We ran r2SCAN+rVV10 on ScAsSe2S (Pnma) and found that its crystal density is 4.30 g/cm3, its ΔE vs. competing phases is 30 meV per atom and its atomization energy per atom is 4.25 eV/atom.
When Be2SiC2 (P-4m2, #115) is calculated with r2SCAN, the inverse absorption coefficient α⁻¹ at 30.4 nm from time-dependent density functional theory is 54.7 nm, the inverse absorption coefficient α⁻¹ at 58.4 nm from time-dependent density functional theory is 9.0 nm, the reflectance at a wavelength of 30.4 nm from time-dependent density functional theory is 0.96 % and the reflectance at a wavelength of 58.4 nm from time-dependent density functional theory is 41.5 %.
When V2WO6 (P42/mnm) (double counting: following, bands: r2scan, kelvin: 600, wavelength: 633) is calculated with r2SCAN+DMFT at 600 K with no U on the anions, paramagnetic, at long wavelengths, the n(ω→0) from DMFT is 3.43.
When Ca2LuSnN (P4/mmm) is calculated with r2SCAN+rVV10, the E_form is -1.18 eV/atom.
We ran isotropic Eliashberg theory in r2SCAN on NiAs-type AlP and found that its isotropic Migdal–Eliashberg critical temperature is 0.0 K.
We ran HSEsol, of the electrons alone, at long wavelengths on HgCdSeS (R3m, #160) and found that its birefringence is 0.128 and its refractive index is 2.768.
We ran HSE06 on Cd2Si3Se4S4 (P-4) and found that its calculated minimum direct band gap is 3.42 eV.
We ran r2SCAN on Al32O47 (P2, #3) and found that its rigidity modulus is 160 GPa and its Young's modulus (Y) is 396 GPa.
We ran r2SCAN on Al7BN8 (P3m1, #156) and found that its crystal density is 3.30 g/cm3, its ΔE vs. competing phases is 124 meV per atom and its atomization energy per atom is 5.83 eV/atom.
We ran r2SCAN on Cu3Zn2Ga (P2/c, #13) and found that its magnetic moment is 0.00 μB/atom.
We ran r2SCAN on OsIrAlSi3 (Aea2, #41) (temperature: 300, carriers: holes, doping: 19) and found that its effective polar-mode energy Epo is 46 meV and its longitudinal elastic constant supplied to AMSET is 370 GPa.
When ZrNbAl6 (Fm-3m, #225) is calculated with r2SCAN, the calculated band gap is 0.00 eV.